First-principles data

Within GGA-PBEsol, La₁₆MnPd₃₁B₃₂C₁₆ in No. 121 is found to have an E_form of -0.55 eV/atom. Within r²SCANh, Zn₁₆Al₁₆O₁₅N₁₆Se in No. 8 is found to have an E_form of -1.64 eV/atom. Within r2SCAN meta-GGA, Ta₆C₃N in No. 146 is found to have an E_form of -0.76 eV/atom. Within r2SCAN meta-GGA, SrCu₄F₁₂ in No. 204 is found to have an E_form of -2.19 eV/atom. Within r2SCAN meta-GGA, HfNb₃ in No. 71 is found to have an E_form of 0.04 eV/atom. Nd4GeSe3 in I4/mmm was studied in r²SCAN+rVV10, where its E_form equals -1.95 eV/atom. Within r2SCAN meta-GGA, Th₅Ru₁₉P₁₂ in No. 189 is found to have an E_form of -0.96 eV/atom. Within r²SCANh, ScInTe₂ in No. 166 is found to have an E_form of -1.03 eV/atom. GaSiTe in No. 164 was studied in r2SCAN meta-GGA, where its E_form equals -0.26 eV/atom. Mg3IrO6 in R-3 was studied in r2SCAN meta-GGA, where its E_form equals -2.07 eV/atom. Within r²SCAN+rVV10, LiPtIn₄ in No. 140 is found to have an E_form of -0.41 eV/atom. VMo2O8 in C2/m was studied in r²SCAN+rVV10, where its E_form equals -2.20 eV/atom. Within HSE06 hybrid DFT, SrCaGa₄O₈ in No. 14 is found to have an E_form of -2.32 eV/atom. Within r²SCAN+U, Ba₇Ca₂Mn₃V₂O₂₀ in No. 166 is found to have an E_form of -2.88 eV/atom. Within r2SCAN meta-GGA, SrHfAs2 in R-3m is found to have an E_form of -1.33 eV/atom. Within HSE06+D3, K2HgSnSe4 in I-42m is found to have an E_form of -0.89 eV/atom.